Simulation summary

We ran DFT-r2SCAN on Au₂RhIn [#123] and found that its mean interband ε2 from 800 to 2500 nm is 25.
We ran DFT-r2SCAN on CeIr₂Si [#141] and found that its electrons per atom (filled shells, Si 3p) is 2.7 and its band centre from the Fermi level (filled shells, Si 3p) is -4.26 eV.
When Ge2ON2 [Cc] is calculated with DFT-r2SCAN, the nearest neighbours (Ge–O) is 1.76 Å and the nearest neighbours (Ge–N) is 1.83 Å.
We ran DFT-r2SCAN on NiRh₄Ir [#15] and found that its nearest neighbours (Rh–Rh) is 2.63 Å, its nearest neighbours (Ni–Ir) is 2.65 Å and its nearest neighbours (Rh–Ir) is 2.65 Å.
We ran DFT-r2SCAN on NbRhIrGa [I-4m2] and found that its resistivity times mean free path along worst axis is 47.2 ×10⁻¹⁶ Ω m².
We ran DFT-r2SCAN on MgGa₂S₄ [#15] and found that its electrons per atom (filled shells, Ga 4s) is 0.9, its band centre from the valence band top (filled shells, Ga 4s) is -7.59 eV, its electrons per atom (filled shells, Ga 4p) is 1.6, its electrons per atom (filled shells, S 3p) is 4.8 and its band centre from the valence band top (filled shells, S 3p) is -2.33 eV.
When CuGePSe [#160] is calculated with DFT-r2SCAN, the wavelength (dip in reflectance) is 710 nm and the reflectance (dip in reflectance) is 29 %.
When LaAu₁₁Zn [#12] is calculated with DFT-r2SCAN, the electrons per atom (filled shells, Zn 3d) is 10 and the band centre from the Fermi level (filled shells, Zn 3d) is -7.76 eV.
We ran DFT-HSE06 on SrV₃O₇ [#62] and found that its theoretical least direct gap is 3.87 eV.
We ran DFT-r2SCAN on Sr2AuZn3Sn4 [P-4m2] and found that its field gradient Vzz (Sr) is 1.14 ×10²¹ V/m², its field gradient's asymmetry (Sr) is 0.78, its quadrupole coupling size (Sr) is 8.38 MHz and its highest NQR line (Sr) is 1.32 MHz.
We ran DFT-r2SCAN on pseudo-hollandite TlCr₅Se₈ and found that its magnetisation is 0.57 T.
When ordered Mg₀.₅Cd₀.₅Ga₂S₄ [#81] is calculated with DFT-r2SCAN, the nearest neighbours (Ga–S) is 2.28 Å, the nearest neighbours (Mg–S) is 2.47 Å and the nearest neighbours (Cd–S) is 2.54 Å.